Calculated properties

Q: What does r2SCAN give for Au3Pd in I4/mmm, #139?
A: The spin polarization P of the electric current (P < 0 for minority spin) is 0.00 %, the min. plasma freq. over all directions is 7.03 eV, the ωp (maximum over directions) is 7.32 eV, the resistivity scaling figure of merit ρ0 × λ is 10.7 10⁻¹⁶ Ω m², the minimum ρλ over the transport axes is 10.1 10⁻¹⁶ Ω m² and the ρ0λ along the worst transport axis is 11.1 10⁻¹⁶ Ω m².

Q: What does r2SCAN give for Ni3TiY2 in R-3m, #166?
A: The spin polarization P of the electric current (P < 0 for minority spin) is 0.00 %, the min. plasma freq. over all directions is 3.68 eV, the ωp (maximum over directions) is 3.79 eV, the resistivity scaling figure of merit ρ0 × λ is 12.6 10⁻¹⁶ Ω m², the minimum ρλ over the transport axes is 12.0 10⁻¹⁶ Ω m² and the ρ0λ along the worst transport axis is 13.8 10⁻¹⁶ Ω m².